First-principles data

With r2SCAN+rVV10 shifted to the HSE06 gap, we obtain for triclinic C8H6F3NO in P-1 a long-wavelength index of refraction of 1.72, a high-frequency relative permittivity of 2.95, a refractive index at 589 nm of 1.76, an optical anisotropy Δn in the long-wavelength limit of 0.361, a 589 nm birefringence of 0.409 and an Abbe coefficient of 22.
Calculations on monoclinic W2ZnBa3O9 in C2 with r2SCAN+U shifted to the HSE06 gap yield a long-wavelength index of refraction of 2.38, a high-frequency relative permittivity of 5.66, a refractive index at 589 nm of 1.98, an optical anisotropy Δn in the long-wavelength limit of 0.026, a 589 nm birefringence of 0.758 and a direct optical absorption onset E_onset at 1 μm⁻¹ of 1.61 eV.
With r2SCAN+rVV10 shifted to the HSE06 gap, we obtain for monoclinic AgYBr4 in C2/m a long-wavelength index of refraction of 1.95, a high-frequency relative permittivity of 3.81, a refractive index at 589 nm of 2.00, an optical anisotropy Δn in the long-wavelength limit of 0.061, a 589 nm birefringence of 0.073 and an Abbe coefficient of 26.
With r2SCAN+U+rVV10 shifted to the HSE06 gap, we obtain for monoclinic MoTlLiCl6 in C2 a long-wavelength index of refraction of 2.08, a high-frequency relative permittivity of 4.32, a refractive index at 589 nm of 1.96, an optical anisotropy Δn in the long-wavelength limit of 0.215, a 589 nm birefringence of 0.169 and a direct optical absorption onset E_onset at 1 μm⁻¹ of 1.32 eV.
With r2SCAN shifted to the HSE06 gap, we obtain for rhombohedral PbTiB2O6 in R-3 a long-wavelength index of refraction of 2.07, a high-frequency relative permittivity of 4.30, a refractive index at 589 nm of 2.14, an optical anisotropy Δn in the long-wavelength limit of 0.082, a 589 nm birefringence of 0.084 and an Abbe coefficient of 21.
Calculations on K2InGaBr4 in P2/m with r2SCAN+rVV10 shifted to the HSE06 gap yield a long-wavelength index of refraction of 1.94, a high-frequency relative permittivity of 3.78, a refractive index at 589 nm of 2.02, an optical anisotropy Δn in the long-wavelength limit of 0.001, a 589 nm birefringence of 0.002 and an Abbe coefficient of 16.
Calculations on cubic Ba4LiSb3O12 in Im-3m with r2SCAN shifted to the HSE06 gap yield a long-wavelength index of refraction of 1.96, a high-frequency relative permittivity of 3.85, a refractive index at 589 nm of 2.00, an Abbe coefficient of 34, a direct optical absorption onset E_onset at 1 μm⁻¹ of 3.93 eV and a calculated E_onset − E_g of 0.42 eV.
With r2SCAN+U shifted to the HSE06 gap, we obtain for monoclinic PaFeRbO5 in C2/c a long-wavelength index of refraction of 2.22, a high-frequency relative permittivity of 4.91, a refractive index at 589 nm of 2.53, an optical anisotropy Δn in the long-wavelength limit of 0.343, a 589 nm birefringence of 0.793 and a direct optical absorption onset E_onset at 1 μm⁻¹ of 1.71 eV.
With r2SCAN shifted to the HSE06 gap, we obtain for monoclinic TaBiRa2O6 in C2/m a long-wavelength index of refraction of 2.20, a high-frequency relative permittivity of 4.84, a refractive index at 589 nm of 2.27, an optical anisotropy Δn in the long-wavelength limit of 0.003, a 589 nm birefringence of 0.002 and an Abbe coefficient of 23.
Calculations on monoclinic NbMnLi3O6 in C2 with r2SCAN+U shifted to the HSE06 gap yield a long-wavelength index of refraction of 2.12, a high-frequency relative permittivity of 4.51, a refractive index at 589 nm of 2.20, an optical anisotropy Δn in the long-wavelength limit of 0.104, a 589 nm birefringence of 0.123 and an Abbe coefficient of 20.
With r2SCAN+U shifted to the HSE06 gap, we obtain for monoclinic Ni2Te3O8 in C2/c a long-wavelength index of refraction of 2.07, a high-frequency relative permittivity of 4.27, a refractive index at 589 nm of 2.13, an optical anisotropy Δn in the long-wavelength limit of 0.128, a 589 nm birefringence of 0.145 and an Abbe coefficient of 25.
With r2SCAN+U shifted to the HSE06 gap, we obtain for monoclinic NbMnLaSrO6 in Pc a long-wavelength index of refraction of 2.12, a high-frequency relative permittivity of 4.51, a refractive index at 589 nm of 2.19, an optical anisotropy Δn in the long-wavelength limit of 0.020, a 589 nm birefringence of 0.021 and an Abbe coefficient of 22.
Calculations on rhombohedral Mn3GeCl8 in R-3m with r2SCAN+U+rVV10 shifted to the HSE06 gap yield a long-wavelength index of refraction of 1.93, a high-frequency relative permittivity of 3.73, a refractive index at 589 nm of 1.98, an optical anisotropy Δn in the long-wavelength limit of 0.078, a 589 nm birefringence of 0.087 and an Abbe coefficient of 26.
Calculations on cubic GaScF6 in Fm-3m with r2SCAN shifted to the HSE06 gap yield a long-wavelength index of refraction of 1.41, a high-frequency relative permittivity of 1.99, a refractive index at 589 nm of 1.42, an Abbe coefficient of 86, a direct optical absorption onset E_onset at 1 μm⁻¹ of 9.29 eV and a calculated E_onset − E_g of 0.01 eV.
Calculations on K2Mn(CO3)2 in R-3m with r2SCAN+U shifted to the HSE06 gap yield a long-wavelength index of refraction of 1.64, a high-frequency relative permittivity of 2.69, a refractive index at 589 nm of 1.66, an optical anisotropy Δn in the long-wavelength limit of 0.166, a 589 nm birefringence of 0.177 and an Abbe coefficient of 54.
With r2SCAN+rVV10 shifted to the HSE06 gap, we obtain for C14H14N4 in P-1 a long-wavelength index of refraction of 1.81, a high-frequency relative permittivity of 3.27, a refractive index at 589 nm of 1.86, an optical anisotropy Δn in the long-wavelength limit of 0.508, a 589 nm birefringence of 0.578 and an Abbe coefficient of 20.
Calculations on orthorhombic strontium tantalum oxynitride (SrTaO2N) in Ama2 with r2SCAN shifted to the HSE06 gap yield a long-wavelength index of refraction of 2.44, a high-frequency relative permittivity of 5.96, a refractive index at 589 nm of 2.66, an optical anisotropy Δn in the long-wavelength limit of 0.328, a 589 nm birefringence of 0.571 and a direct optical absorption onset E_onset at 1 μm⁻¹ of 2.30 eV.
With r2SCAN shifted to the HSE06 gap, we obtain for monoclinic RuLa2CaO6 in P2_1/c a long-wavelength index of refraction of 2.26, a high-frequency relative permittivity of 5.09, a refractive index at 589 nm of 3.19, an optical anisotropy Δn in the long-wavelength limit of 0.116, a 589 nm birefringence of 0.639 and a direct optical absorption onset E_onset at 1 μm⁻¹ of 1.99 eV.
Calculations on trigonal WCrInO6 in P-31c with r2SCAN+U shifted to the HSE06 gap yield a long-wavelength index of refraction of 2.21, a high-frequency relative permittivity of 4.90, a refractive index at 589 nm of 2.29, an optical anisotropy Δn in the long-wavelength limit of 0.121, a 589 nm birefringence of 0.132 and an Abbe coefficient of 20.
Calculations on CsTlO in C2/m with r2SCAN+rVV10 shifted to the HSE06 gap yield a long-wavelength index of refraction of 2.21, a high-frequency relative permittivity of 4.87, a refractive index at 589 nm of 2.38, an optical anisotropy Δn in the long-wavelength limit of 0.055, a 589 nm birefringence of 0.066 and a direct optical absorption onset E_onset at 1 μm⁻¹ of 2.66 eV.
With r2SCAN+rVV10 shifted to the HSE06 gap, we obtain for Na(NH3)I in P21/m a long-wavelength index of refraction of 1.70, a high-frequency relative permittivity of 2.89, a refractive index at 589 nm of 1.74, an optical anisotropy Δn in the long-wavelength limit of 0.040, a 589 nm birefringence of 0.041 and an Abbe coefficient of 28.
With r2SCAN shifted to the HSE06 gap, we obtain for orthorhombic PuCuLiSe3 in Cmcm a long-wavelength index of refraction of 3.37, a high-frequency relative permittivity of 11.4, a refractive index at 589 nm of 2.31, an optical anisotropy Δn in the long-wavelength limit of 0.925, a 589 nm birefringence of 1.923 and a direct optical absorption onset E_onset at 1 μm⁻¹ of 0.94 eV.
Calculations on rhombohedral Mn3K2Cl8 in R-3m with r2SCAN+U+rVV10 shifted to the HSE06 gap yield a long-wavelength index of refraction of 1.68, a high-frequency relative permittivity of 2.82, a refractive index at 589 nm of 1.70, an optical anisotropy Δn in the long-wavelength limit of 0.013, a 589 nm birefringence of 0.014 and an Abbe coefficient of 43.
With r2SCAN shifted to the HSE06 gap, we obtain for Lu2Ge2O7 in P41212 a long-wavelength index of refraction of 1.84, a high-frequency relative permittivity of 3.39, a refractive index at 589 nm of 1.86, an optical anisotropy Δn in the long-wavelength limit of 0.017, a 589 nm birefringence of 0.018 and an Abbe coefficient of 54.
Calculations on orthorhombic Rb2CsCl3 in Immm with r2SCAN+rVV10 shifted to the HSE06 gap yield a long-wavelength index of refraction of 1.56, a high-frequency relative permittivity of 2.42, a refractive index at 589 nm of 1.57, an optical anisotropy Δn in the long-wavelength limit of 0.001, a 589 nm birefringence of 0.001 and an Abbe coefficient of 50.
Calculations on rhombohedral BiAg3Se3 in R3c with r2SCAN+rVV10 shifted to the HSE06 gap yield a long-wavelength index of refraction of 3.28, a high-frequency relative permittivity of 10.8, a refractive index at 589 nm of 4.22, an optical anisotropy Δn in the long-wavelength limit of 0.073, a 589 nm birefringence of 0.173 and a direct optical absorption onset E_onset at 1 μm⁻¹ of 1.76 eV.
Calculations on hexagonal FeB3F12 in P6_3/m with r2SCAN+U+rVV10 shifted to the HSE06 gap yield a long-wavelength index of refraction of 1.45, a high-frequency relative permittivity of 2.10, a refractive index at 589 nm of 1.47, an optical anisotropy Δn in the long-wavelength limit of 0.024, a 589 nm birefringence of 0.027 and an Abbe coefficient of 33.
With r2SCAN+rVV10 shifted to the HSE06 gap, we obtain for rhombohedral SrCs6Br8 in R-3 a long-wavelength index of refraction of 1.66, a high-frequency relative permittivity of 2.76, a refractive index at 589 nm of 1.69, an optical anisotropy Δn in the long-wavelength limit of 0.000, a 589 nm birefringence of 0.001 and an Abbe coefficient of 38.
With r2SCAN shifted to the HSE06 gap, we obtain for cubic RuBi12O20 in I23 a long-wavelength index of refraction of 2.41, a high-frequency relative permittivity of 5.79, a refractive index at 589 nm of 2.80, a direct optical absorption onset E_onset at 1 μm⁻¹ of 2.11 eV, a calculated E_onset − E_g of 0.03 eV and a direct optical absorption onset E_onset at 10 μm⁻¹ of 2.30 eV.
Calculations on orthorhombic PbRb3Cl5 in Pnma with r2SCAN shifted to the HSE06 gap + spin-orbit coupling yield a long-wavelength index of refraction of 1.77, a high-frequency relative permittivity of 3.13, a refractive index at 589 nm of 1.81, an optical anisotropy Δn in the long-wavelength limit of 0.031, a 589 nm birefringence of 0.036 and an Abbe coefficient of 26.
With r2SCAN shifted to the HSE06 gap, we obtain for orthorhombic InLiF4 in Pbcn a long-wavelength index of refraction of 1.48, a high-frequency relative permittivity of 2.20, a refractive index at 589 nm of 1.49, an optical anisotropy Δn in the long-wavelength limit of 0.011, a 589 nm birefringence of 0.011 and an Abbe coefficient of 81.
With r2SCAN shifted to the HSE06 gap, we obtain for MgCdS2 in Pna21 a long-wavelength index of refraction of 2.11, a high-frequency relative permittivity of 4.47, a refractive index at 589 nm of 2.20, an optical anisotropy Δn in the long-wavelength limit of 0.013, a 589 nm birefringence of 0.017 and an Abbe coefficient of 17.